Calculated properties

When a neutral Zr-on-In antisite in Zr4InC2S (P-6m2) (32-atom cell) is calculated with MGGAC, the electronic density of states near the Fermi level (within about 0.4 eV) is 0.393 states/eV per atom.

When a Cd(Ga) center in niobium gallium carbide (R-3m) (on 1 of 7 sublattice sites) is calculated with r2SCAN, the electronic density of states near the Fermi level (within about 0.4 eV) is 0.428 states/eV per atom.

We ran N12 on YCoGe (P4/nmm) and found that its electronic density of states near the Fermi level (within about 0.4 eV) is 0.908 states/eV per atom.

We ran HSE06 on AlAg (P63/m) (remark: doubtful) and found that its electronic density of states near the Fermi level (within about 0.4 eV) is 0.150 states/eV per atom.

When a Cr(Mo) center in MoTi2Si2 (P4/mbm) (on 1 of 6 sublattice sites) is calculated with HSE06, the electronic density of states near the Fermi level (within about 0.4 eV) is 0.324 states/eV per atom.

When Ni6Pt5Fe (Immm) is calculated with r2SCAN+rVV10, the electronic density of states near the Fermi level (within about 0.4 eV) is 0.971 states/eV per atom, the near-E_F spin polarization is -59.49 % and the largest local spin magnetic moment μ_spin is 3.332 Bohr magnetons.

We ran HSE06 on Sc substituting for Hf (site 3 of 3) in Hf5In (P4/mmm) (1 in 20) and found that its electronic density of states near the Fermi level (within about 0.4 eV) is 0.708 states/eV per atom.

When HfTaPd6 (P63/mmc) is calculated with r2SCAN+D3(BJ)-ATM, the electronic density of states near the Fermi level (within about 0.4 eV) is 0.307 states/eV per atom.